Formula, Case, Theory, Remark, Ground-state Al partial charge from intrinsic atomic orbitals [e]
amorphous Al2O3 film on amorphous SiO2, Al atom (bonded to 4 O at 1.70 to 1.80 Å; 2.3 Å from the defect's centre; at the interface) at interstitial H (charge +1; 1.5 Å into the amorphous SiO2 from the interface) in a stack, HSE06, one small model of the interface; includes a wider rearrangement of the stack, 1.41